We ran LAK on r²SCAN geometries on a Ga atom (bonded to 4 O; 3.96 Å from the defect) at an O vacancy (charge +2; the missing O was bonded to 2 In and 1 Ga; nearest metals In at 1.9 Å, In at 2.5 Å, Ga at 2.7 Å, Ga at 3.4 Å and In at 3.8 Å) in amorphous InGaZnO4 of low density (4.75 g/cm³) (remark: such values missed their lab check; a learned potential made the glass) and found that its quadrupole coupling C_Q of ⁷¹Ga is 13.3 MHz.